crystal; space group; method; theoretical smallest valence-to-conduction band gap at the same k-point [eV]
Sn3GeO8; Immm; DFT-PBEsol; 0.886